| crystal | space group | system | functional | remark | largest spin moment on one atom [μB] |
|---|---|---|---|---|---|
| BaNpP2O8 | C2/c | - | SOGGA11 | - | 3.020 |
| (112̄0)-oriented trigonal O₆TaTi₂ surface | P3̄1m | slab thickness = 5.0 Å | HSE | - | 0.348 |
| rhombohedral F₆NiPd | R3̄ | - | SCAN+rVV10 | - | 1.701 |
| cubic Ba₂CoO₆Re | Fm3̄m | - | vdW-DF2 | not the ground state | 2.186 |
| SrAl4O7 | C2/c | Zr substituting for Al (site 1 of 2), 1 in 8 | GGA-PBEsol | doubtful: differences from other cells or methods may come from unequal k-meshes, smearings or other settings | 0.224 |
| AgCuF3 | Pnma | - | MGGAC | - | 0.788 |
| monoclinic IrO₆Sr₃ | P2₁/c | - | r2SCAN+D3(BJ)-ATM | not the ground state | 1.391 |
| monoclinic MnNaO₄Rb₂ | P2₁/m | - | BEEF-vdW | - | 1.579 |
| monoclinic Cs₆Fe₂O₅ | Cm | - | r²SCAN | - | 3.150 |
| PrSF | P4/nmm | (100) surface, 5.8 Å film | GGA-PBEsol | - | 1.919 |
| 1T-PtS₂ | - | vanadium substitutional on Pt, with 16.7% vanadium | GAM | - | 1.626 |
| NiMoO4 | Cmcm | (110) surface, 9.4 Å film | GGA-PBEsol | - | 1.579 |
| (110)-oriented cubic Cs₂F₆FeRb surface | Fm3̄m | slab thickness = 9.7 Å | HISS | - | 4.325 |
| Eu2CN2Cl2 | C2/m | (100) surface, 9.4 Å film | LDA+U | - | 6.757 |
| triclinic Mn₂Se₄Ti | P1 | - | HSE12s | - | 4.551 |
| rhombohedral BiFe₂O₆Sc | R3 | - | HSE12 | - | 4.059 |
| Y2MnAsO8 | I-4m2 | - | LDA | - | 1.643 |
| LiNbO3-type O₃TiZn | - | Ir substitutional on Ti, 1 in every 8 substituted | GGA-PBEsol | doubtful: differences from other cells or methods may come from unequal k-meshes, smearings or other settings | 0.484 |
| orthorhombic MnO₄Ti | Cccm | - | LDA | - | 2.824 |
| tetragonal Co₃FeGa₂ | P4/mmm | - | HSE12s | - | 3.436 |
| (112̄0)-oriented trigonal Co₄FeNi surface | P3m1 | slab thickness = 6.1 Å | HSE | doubtful: the run may have ended in a false, metastable or unconverged electronic or spin state | 3.325 |
| (112̄0)-oriented trigonal InIr₂O₆ surface | P3̄1m | slab thickness = 7.7 Å | HSE | doubtful: the cells may differ in a second way, such as a distortion that only some of them made, so their differences needn't come from the stated change | 0.804 |
| ScCr2Te4 | C2/m | (001) surface, 12.2 Å film | HSE | - | 3.715 |
| trigonal O₆Ta₂V | P3̄1m | - | GGA-PBEsol | - | 1.903 |